Calculated properties

## ZrV$_3$Mo$_2$N$_6$ (P3m1, No. 156), neutral vanadium vacancy (site 2 of 3), 48 atoms/cell
r2SCAN results
average displacement of first-nearest-neighbor atoms away from the defect site: 0.056 Å
displacement d$_{max}$ of the most displaced host atom: 0.176 Å

## M-type GdTaO$_4$, sodium incorporated on the tantalum sublattice, 1/4 substitution
PBEsol results
M$_{tot}$ per cell: 24 μB
largest on-site spin moment: 6.811 μB

## Si$_{11}$C (P-4m2, No. 115), neutral silicon vacancy (site 5 of 6), 48 atoms/cell
GFN1-xTB (tight binding) results
density of states within about 0.4 eV of the Fermi energy: 0.274 states/eV per atom

## Ti$_2$Ni$_2$Ga (P4/mbm, No. 127), neutral gallium-on-titanium antisite defect, 30 atoms/cell
r2SCAN results
average displacement of first-nearest-neighbor atoms away from the defect site: -0.020 Å
displacement d$_{max}$ of the most displaced host atom: 0.182 Å

## Cs$_2$RbScF$_6$, thin film exposing the (110) face, ~13 Å thick, indexed on the ordered crystal's axes, outermost F replaced by H
PBEsol results
ionization potential (IP): 4.47 eV

## PdCu$_3$ (P6$_3$/mmc, No. 194), (0001) facet, 8.4 Å slab
HISS results
work function φ: 4.75 eV

## ZrTeS4 (C2/m), sheet, 2 layers
MS-B86bl results
E$_{vac}$ − E$_{CBM}$: 4.55 eV

## VTlF$_2$ (R-3m, No. 166), (11-20) facet, 6.5 Å slab
PBEsol results
specific surface energy: 0.63 J m⁻²